{"formula": "BaCo₃H₂O₁₀V₂", "sg": "R3̄m, rhombohedral", "xc": "r²SCAN+U", "Co quadrupolar coupling constant CQ (absolute value) [MHz]": 101, "highest-frequency Co NQR line [MHz]": 21.4, "electric field gradient (EFG) Vzz at vanadium nuclei [×10²¹ V/m²]": -0.51, "ηQ(V)": 0.16, "V quadrupolar coupling constant CQ (absolute value) [MHz]": 0.637, "highest-frequency V NQR line [MHz]": 0.136}
{"formula": "CsPrTe₃Zn", "sg": "Cmcm, orthorhombic", "xc": "r²SCAN+rVV10", "Zn quadrupolar coupling constant CQ (absolute value) [MHz]": 9.19, "highest-frequency Zn NQR line [MHz]": 2.66}
{"formula": "Pt₆VZn", "sg": "P4/mmm, tetragonal", "xc": "r2SCAN meta-GGA", "Zn quadrupolar coupling constant CQ (absolute value) [MHz]": 2.66, "highest-frequency Zn NQR line [MHz]": 0.798}
{"formula": "SrMgSF2", "sg": "P4mm", "xc": "r2SCAN meta-GGA", "Mg quadrupolar coupling constant CQ (absolute value) [MHz]": 0.590, "highest-frequency Mg NQR line [MHz]": 0.177, "electric field gradient (EFG) Vzz at sulfur nuclei [×10²¹ V/m²]": 3.32, "ηQ(S)": 0.00, "S quadrupolar coupling constant CQ (absolute value) [MHz]": 5.58, "highest-frequency S NQR line [MHz]": 2.79}